Calculated properties

When O interstitial near the amorphous HfO<sub>2</sub>/amorphous Al<sub>2</sub>O<sub>3</sub> interface (charge-dependent bonding (+2: 2 Hf + 1 O, -2: 3 Hf), 3.1 Å within a-HfO<sub>2</sub> from interface 1) is calculated with DFT-r2SCAN (remark: one site in one model; a metastable level in HSE06; the glass itself may hold the carrier; includes a wider rearrangement of the stack; the defect moves or rebonds away from this site; not converged with the cell's size; the same calculation in HSE06 missed its lab check), the Fermi level above the amorphous HfO<sub>2</sub> VBM at which charge states 0 and -1 have equal formation energy is 0.82 eV and the Fermi level above the amorphous HfO<sub>2</sub> VBM at which charge states -1 and -2 have equal formation energy is 0.53 eV. We ran DFT-r2SCAN on defect complex of an oxygen vacancy and an added chlorine atom near the a-HfO<sub>2</sub>/a-SiO<sub>2</sub> heterointerface (at a depth of 5.5 Å in amorphous HfO<sub>2</sub> from interface 1) (remark: one site in one model; the glass itself may hold the carrier; the same calculation in HSE06 missed its lab check) and found that its Fermi level above the amorphous HfO<sub>2</sub> VBM at which charge states +1 and 0 have equal formation energy is 4.09 eV.